Computed values

| compound | space group | case | method | remark | result |
|---|---|---|---|---|---|
| T-phase (P42/nmc) ZrO2 (110) film with 4 layers of metal ions and vacuum on both sides | - | Miller indices based on a 3.6 × 3.6 × 5.2 Å unit cell, in-plane lattice constants relaxed with symmetry imposed, areas taken before relaxation, unpassivated | one-shot HSE06 on r²SCAN+rVV10 orbitals and geometries | this method missed its lab check; keeps its phase only while its symmetry is held; the k-mesh can miss a band edge | bulk-referenced ionization potential (average of the two surfaces) 8.99 eV |
| wurtzite gallium nitride | No. 186 | Ru_i | r²SCAN with HSE06 band edges + a polaron self-interaction correction | a lower state may be missing; a charge may not be stable; such peaks were too low in GaN | PL band maximum ħω_max for radiative capture of a VBM hole in charge state +1 1.61 eV |
| asymmetric (1 -1 0)/(-1 -5 2) interface between θ-CuAl2 grains misoriented by 47° | - | - | r²SCAN + Landauer transport | this method missed its lab check on pure metals' clean boundaries | resistance-area product 1.13 fΩ m²; mean electron reflectance with the (1 -1 0) grain as the incident side 49.4 %; mean electron reflectance with the (-1 -5 2) grain as the incident side 52.2 %; Landauer conductance divided by cross-sectional area 0.4508 ×10¹⁵ S/m² |
| elementary step CH3C(CH2)NH2* + * → CH3C(CH)NH2* + H* on Rh(111) | - | - | r²SCAN+rVV10//rev-vdW-DF2 | not checked against measurements; the slab's lower magnetic state isn't used | energy change of the surface reaction, each species adsorbed on its own -0.32 eV |
| amorphous oxide with a metal composition of In:Ga:Zn = 1:2:1 | - | Zn atom (neighbours O at 1.90, 1.95, 2.06 and 2.08 Å; nearest metal Ga at 2.73 Å), no defects, quench #4 | DFT-r2SCAN | not checked against measurements; a learned potential made the glass | Zn 1s XPS binding energy shift (initial-state approximation) referenced to the mean of all Zn sites in the defect-free film 0.16 eV |
| amorphous InGaZnO4 with a low mass density of 5.24 g cm⁻³ | - | O atom (bonded to 2 In and 2 Zn; 3.32 Å from the defect) at interstitial H (charge +1; as a hydroxyl; nearest metals Zn at 2.5 Å, Zn at 2.5 Å, In at 2.8 Å, In at 2.8 Å and Ga at 2.9 Å) | HSE06 on r²SCAN geometries | such values missed their lab check; a learned potential made the glass; includes a lasting rearrangement of the glass | oxygen-17 quadrupolar coupling C_Q 4.04 MHz |
| ScNiC2 | No. 129 | cell and coordinates from the r²SCAN meta-GGA | DFT-PBEsol | - | ballistic-limit conductance per cross-sectional area, current crossing the (001) plane 0.607 ×10¹⁵ S/m²; ballistic-limit conductance per cross-sectional area, current crossing the (100) plane 0.554 ×10¹⁵ S/m²; ballistic-limit conductance per cross-sectional area, current crossing the (110) plane 0.585 ×10¹⁵ S/m²; ballistic-limit conductance per cross-sectional area, current crossing the (101) plane 0.581 ×10¹⁵ S/m²; ballistic-limit conductance per cross-sectional area, current crossing the (111) plane 0.589 ×10¹⁵ S/m² |
| interstitial O in amorphous In-Ga-Zn-O with an In:Ga:Zn atomic ratio of 3:1:1 | - | site with a peroxide configuration at q = 0, one O bonded to two In (2.19, 2.25 Å), the other to Zn (2.05 Å) and In (2.23 Å) | DFT-HSE06 | a learned potential made the glass; not checked against measurements, and a related check on crystals missed; one site in one model; includes a lasting rearrangement of the glass | ε(0/-2) − Ev 1.57 eV |
| N dangling bond (backed by three Ga) with S in place of the N near the interface of Al2O3 on GaN(0001) | - | 1.3 Å into the GaN from its (000-1) nitrogen-face interface with Al2O3 (interface 2) | DFT-r2SCAN | one site in one model; shallow levels aren't counted | q (E_VBM ≤ EF ≤ E_CBM, GaN) 0.00 e |
| wurtzite GaN with 33.3% In on the cation sublattice | - | (0001) film, 0% biaxial strain, one Ga32In16N48 SQS | DFT (LDA) | not checked against measurements | open-circuit LA velocity along c, vL^D 7.18 km/s |
| In2O3 (amorphous) | - | O atom (bonded to 3 In; 1.71 Å from the defect) at interstitial H (charge +1; as a hydroxyl; nearest metals In at 2.4 Å, In at 2.4 Å, In at 2.8 Å, In at 2.9 Å and In at 3.3 Å) | DFT-r2SCAN | not checked against measurements; a learned potential made the glass; without the cell's charged background, about 0.2 eV higher per unit of positive charge; with the core hole its sign may differ | O 1s XPS binding energy shift (initial-state approximation) referenced to the mean of all O sites in the defect-free film -0.33 eV; initial-state O 1s core-level binding energy shift relative to the same atom in the defect-free structure 0.42 eV |
| gas-phase reaction [Cu(OEt)]2 → 2 Cu(OEt) | - | - | a collision-limit estimate on CCSD(T)//PBE0-D3(BJ) | not checked against measurements | upper bound on log10(k∞/s⁻¹) at 200 °C -8.2; upper bound on log10(k∞/s⁻¹) at 300 °C -3.4; upper bound on log10(k∞/s⁻¹) at 400 °C 0.0 |
| solid Zr(C17H16)(Me)2 (C17H16 has SMILES CC(C)(c1ccc[cH-]1)c1cc[c-]2ccccc12) | - | molecular solid, P-1, 2 f.u. per primitive cell | PBE0-D4//rev-vdW-DF2 | the same calculation in rev-vdW-DF2 missed its lab check on differences between like compounds | E_sub (no ZPE or thermal corrections) 108.5 kJ/mol; sublimation enthalpy at 298 K, estimated as the static lattice energy magnitude minus 2RT 103.5 kJ/mol; DFT-D4 dispersion term in the electronic sublimation energy 114.4 kJ/mol |
| reaction Ru(cod)* → Ru* + cod* on Ru(0001) | - | cod: 1,5-cyclooctadiene | r²SCAN+rVV10//rev-vdW-DF2 | this method puts whole depositions too far uphill | energy change of the surface reaction, each species adsorbed on its own -0.27 eV |
| monoclinic HfO2(010) between W(110) electrodes with 5.6 more O per nm² | - | added O atom (bonded to 1 Hf at 2.00 Å and 2 W at 2.03 to 2.09 Å; 1.5 Å into the monoclinic HfO2(010) from the electrode's outer plane) at interstitial O (1.5 Å into the monoclinic HfO2(010) from the electrode's outer plane) in a stack | r²SCAN ΔSCF | atoms' shifts narrowly missed their lab check; one small model of the interface; the shift's zero is unsure by a few tenths of an eV | O 1s binding energy shift referenced to the average in defect-free monoclinic HfO2(010) at 3–5.5 Å from the metal -0.74 eV |
| reaction Ta((CH3)3CN)(N(CH3)2)(NH2)* → Ta((CH3)3CN)(NH2)* + N(CH3)2* on N-terminated ε-TaN(10-11) | - | - | rev-vdW-DF2 | this method puts whole depositions too far uphill | energy change of the surface reaction, each species adsorbed on its own -0.05 eV |
| CuAu-I ordered InGaAs2 | P-4m2 | In on As's site, In and Ga in alternate (001) planes (the real alloy is mostly random), charge 0, atom: In with 2 Ga at 2.53 Å and 2 In at 2.86 Å, part of the defect | r²SCAN ΔSCF | such values missed their lab check, which had only other elements; one k-point can split like atoms by about 0.3 eV; less sure, as charge may have moved towards the hole | change in indium 3d binding energy from its perfect-crystal value -0.54 eV; final-state contribution to the In 3d core-level shift relative to the perfect crystal -0.36 eV |
| gas-phase reaction WCl4 → WCl3 + Cl | - | - | r²SCAN-D4//PBE0-D3(BJ) | - | bond-breaking enthalpy at 298 K 385.8 kJ/mol |
| Si0.5Ge0.5(100)-(2×1) with one H per dimer atom, after substituting Cl for 0.8 H per nm² | - | lateral cell area of 1.23 nm² | HSE06//r²SCAN+rVV10 | one random arrangement of the alloy; r2SCAN+rVV10 missed its lab check on level shifts | vacuum-level shift ΔE_vac from the unmodified surface, with the slab-interior potential as reference 0.20 eV |
| CO2 adsorbed on Al/Ir-terminated IrAl(110) | - | - | detailed balance with unit sticking on optB88-vdW//rev-vdW-DF2 | the same calculation in rev-vdW-DF2 missed its lab check on binding energies | log10 of the rate constant for desorption in s⁻¹ at 200 °C 11.2; log10 of the rate constant for desorption in s⁻¹ at 300 °C 12.2; log10 of the rate constant for desorption in s⁻¹ at 400 °C 12.8 |
| N on O's site in amorphous In-Zn oxide (In:Zn = 1:3) | - | at an O site originally bonded to Zn at 1.93 Å, Zn at 1.96 Å, In at 2.17 Å, Zn at 2.19 Å | HSE06 (relaxed in HSE06) | a learned potential made the glass; not checked against measurements, and a related check on crystals missed; one site in one model | effective correlation energy U -0.27 eV |
| reaction IrCp(CO)2(g) + 2 H2O(g) → Ir(s) + 3/4 CpH(g) + 3/4 CO2(g) + 5/2 CO(g) + 9/4 H2(g) | - | - | ωB97M-V with measured sublimation enthalpies | this method missed its lab check | ΔH_rxn(298 K) 1.81 eV |
| amorphous oxide with a metal composition of In:Ga:Zn = 2:2:1 | - | In atom (bonded to 5 O at 2.09 to 2.24 Å), no defects, quench #4 | HSE06 on r²SCAN geometries | such values missed their lab check, which had only other elements; a learned potential made the glass | ¹¹⁵In NQCC (C_Q) 261 MHz |
| one Ni atom on free-standing graphene with a divacancy whose 4 rim atoms each carry one H | - | - | HSE06+rVV10 on r²SCAN+rVV10 geometries | not checked against measurements; a trap on the path costs more to leave; leaving the opening costs more | energy barrier for passing through the monolayer from the landing site 0.45 eV |